First-principles data

DFT-PBEsol run on YSc4AlN6 (C2/m), (100) surface, 4.7 Å film finished: work function = 3.1 eV
PET-OMat-S (machine-learned potential) run on LaNi2Ga (10-10) surface (P6_3/mmc), 3.6 Å film finished: surface energy = 1.4 J/m2
DFT-PBEsol run on Pt3Bi2Se2 (I2_13), P_Se defect, 1 in 8 finished: substitution energy = 0.1 eV
DFT-r2SCAN run on diindium selenide (In2Se) (P6_3/mmc) finished: volume = 28 Å³/atom
HSE12 run on bismuth orthoniobate (BiNbO4) (I4_1/a), (001) surface plane, 8.4 Å film finished: ionization energy = 8.2 eV
DFT-HSE06 run on geikielite (magnesium metatitanate) (R-3), Ru_Ti defect, 1 in 14 finished: calculated gap between filled and empty levels = 2.163 eV, net spin moment of the cell = 2 μB, largest spin moment on one atom = 1.348 μB
DFT-HSE06 run on K2AuI5 (C2/m) finished: volume = 45 Å³/atom
HSE03 run on InGa3N2As2 (010) surface (Cm), 3.6 Å film finished: calculated smallest direct gap = 2.477 eV